Calculations on In4TaF9 (space group No. 215) with r2SCAN+rVV10 yield a volume of 19.0 Å³ per atom.
Calculations on Ra4Sb3 (space group No. 220) with DFT-PBEsol yield a magnetic moment of 0.00 μB per atom.
With hybrid DFT (HSE06), we obtain for MgIn2S4 (space group No. 121) a calculated band gap of 2.79 eV.
Calculations on the (131) surface of NbNiB (space group Cmcm) (no spin) with DFT (r2SCAN) yield a surface energy of 2.86 J/m².
Calculations on Ca4Ni3Rh3Ga2 (space group No. 166) with DFT (r2SCAN) yield a formation energy of -0.45 eV per atom.
With DFT (r2SCAN), we obtain for Hg2BeF4 (space group P2/c) a formation energy of -2.25 eV per atom.
With DFT (r2SCAN), we obtain for Ru3Sb (space group No. 194) a density of 11.67 g/cm³, an energy above competing phases of 336 meV/atom, a cohesive energy of 5.13 eV/atom and a states at Fermi level of 0.97 per eV per atom.
Calculations on Ta3Sb (space group No. 129) with DFT (r2SCAN) yield a formation energy of -0.07 eV per atom.